| compound | symmetry | case | theory | γ_surf [J m-2] |
|---|---|---|---|---|
| orthorhombic Sr2Ag5Cd5 intermetallic | Cmmm, no. 65 | (1 0 0) surface plane | r²SCAN | 0.77 |